First-principles data

Sr2TaMoO6 [I4/m] by GW (G₀W₀@r²SCAN) -> calculated Eg 1.79 eV
Sr-Ti-Ir-Al compound SrTiIr2Al [#119] by DFT-r2SCAN -> formation enthalpy -0.78 eV/atom
SrGaNpO6 [P-31c] by DFT-r2SCAN -> per-atom electron population of the occupied Ga(4s) states 0.5, centroid of the occupied Ga 4s PDOS (E_VBM = 0) -6.12 eV, per-atom electron population of the occupied Ga(4p) states 0.7, centroid of the occupied Ga 4p PDOS (E_VBM = 0) -3.50 eV, per-atom electron population of the occupied Np(6d) states 1.7, centroid of the occupied Np 6d PDOS (E_VBM = 0) -3.29 eV
lithium calcium copper fluoride (Li4CaCu3F12) [#204] by DFT-r2SCAN -> formation enthalpy -2.73 eV/atom